Simulation summary

Task: estimate the r2SCAN with semicore states result for an O atom (bonded to 2 In and 1 Zn at 2.07 to 2.10 Å) in amorphous In-Zn oxide (In:Zn = 2:1) (defect-free, quenched sample 4) (remark: such values missed their lab check; a learned potential made the glass; the sign means little, as η is near 1).
Answer: ¹⁷O QCC (C_Q) -1.33 MHz